Computed values

formula  symmetry  system  method  remark  result
rhombohedral BiAlO3 (11-20) surface  R3c, no. 161  film thickness 8.0 Å  r2SCAN meta-GGA  -  electron affinity (EA) 3.44 eV
Pb3SnO4  P4mm  Cu substituting for Sn, 1 in 4  rev-vdW-DF2  -  length of lattice vector a 3.971 Å; cell length c 9.987 Å; average bond length at the dopant site (4 nearest neighbors) 1.983 Å; ΔV_atom/V_atom -0.826 %
TiTaCN (11-20) surface  R3m, no. 160  film thickness 6.1 Å  DFT (PBEsol)  -  surface energy σ 3.30 J m-2
FeCoNi (100) surface  I4mm, no. 107  film thickness 6.2 Å  DFT-LDA  doubtful: it includes the strain energy of another functional's geometry  surface energy σ 3.23 J m-2
Cd6ZnS7  R3, no. 146  neutral S-site vacancy (V_S) (site 3 of 3), simulation box of 28 atoms  DFT (PBEsol)  -  average outward breathing displacement of the defect's nearest neighbours -0.249 Å; largest displacement of a host atom 0.560 Å
GeO2  -  (001) film, about 7 Å thick, with Hf for the outermost Ge  DFT (PBE)  -  avg. NN distance rNN 1.903 Å; height difference Δz between the highest and lowest atoms 5.979 Å; substituent–host nearest-neighbor distance in the film 1.957 Å
ordered InAs0.25P0.75  P-43m, no. 215  -  DFT (PBE)  -  V/N 27.2 Å³ per atom
MoReS4  Pmma, no. 51  -  MACE-MPA-0 (machine-learned potential)  doubtful: it includes the strain energy of another functional's geometry  enthalpy of formation -0.60 eV/atom
GaP  -  neutral P on the Ga site (P_Ga), P-rich environment, 32 atoms per supercell  DFT (PBEsol)  -  formation energy 1.92 eV
YTaO4 (010) surface  P21/c, no. 14  film thickness 4.9 Å  RPBE  -  electron affinity (EA) 3.02 eV
2H-TaS2  -  neutral N in an interstitial position (N_i), simulation box of 24 atoms  PBE+D3(BJ)  -  average DOS within approximately ±0.4 eV of the Fermi level 0.424 states/eV per atom
ordered MgS0.5Te0.5  P3m1, no. 156  Br incorporated on the Te sublattice (Br_Te), 11.1% Br doping  DFT-LDA  -  length of lattice vector a 4.241 Å; cell length c 6.905 Å; average bond length at the dopant site (4 nearest neighbors) 2.861 Å; ΔV_atom/V_atom 0.439 %